DFT results

r2SCAN run on alpha-rubidium azide finished: ε(0) = 5.2
PBEsol run on ScAsO₄ (scandium arsenate) (Cmmm, orthorhombic) (remark: doubtful) finished: ε(0) = 19.0
r2SCAN+D4 run on SrCaSF₂ (I4mm, tetragonal), superlattice period 1 + 1 finished: ε(0) = 13.8
PBEsol run on RbKCaSnO4 (P2/m), +1.5% biaxial strain in the (001) plane finished: ε(0) = 12.6
PBEsol run on AlNbO₄ (aluminum niobate) (P2/c, monoclinic), (100) plane strained biaxially by +2%, remaining dimensions unchanged finished: ε(0) = 26.5 [measured: unstrained AlNbO4 (C2/m): static permittivity = 12 (ceramic, microwave frequency)]
PBEsol run on ordered CaC₂N₂Se₁.₅S₀.₅ (P1, triclinic) finished: ε(0) = 8.5
r2SCAN+D4 run on InAsS₄ (I-4, tetragonal) finished: ε(0) = 8.9
r2SCAN+D3(BJ) run on ScPS₂Se₂ (C2, monoclinic) (remark: doubtful) finished: ε(0) = 13.7